Simulation summary

| Formula | Space group | System | Theory | Remark | γ$_{surf}$ [J/m2] |
|---|---|---|---|---|---|
| (11$\bar{2}$0) CGaNb$_{2}$ MAX phase surface | P6$_{3}$/mmc, No. 194 | 4.7-Å-thick slab | optPBE-vdW | doubtful: it includes the strain energy of another functional's geometry | 2.45 |